DFT results

DFT-PBEsol run on VRbBr3 [P63/mmc] (remark: doubtful: the gap is so narrow that the bands may be crossed or inverted) finished: calculated bandgap energy = 0.14 eV
DFT (LDA) run on Ni2PdPt2Co3 [Pmmm] (remark: doubtful: it includes the strain energy of another functional's geometry) finished: E_f = -0.01 eV per atom
optPBE-vdW run on TiWCo5IrAl4 [Pmmm] (remark: doubtful: it includes the strain energy of another functional's geometry) finished: E_f = -0.42 eV per atom
DFT (r2SCAN) run on Sr4CuAuSb2 [P4/mmm], on the lattice of Sr4CuAuBi2 finished: average nearest-neighbour interatomic distance = 3.443 angstrom, average distance from the Sb site to its 8 nearest neighbors = 3.445 angstrom